Computed values

isolated Ag adatom on Ta(110) under 1.5% biaxial tensile strain by r2SCAN+rVV10 -> shortest adatom–Ta bond length at the global-minimum site 2.75 Å, height above the topmost atom of the clean surface at the most stable adsorption site 2.12 Å, QTAIM (Bader) charge at the minimum-energy site -0.44 e, magnitude of the adatom's Hirshfeld magnetic moment (spin only) at the lowest-energy site 0.00 Bohr magnetons